Computed values

| Compound | Space group | Functional | Result |
|---|---|---|---|
| La4Se3O | Pm-3m | r²SCAN | theoretical band gap 0.00 eV |
| NiNb2Si2 | Immm, #71 | PBEsol | resistivity at 300 K 26.3 μΩ cm |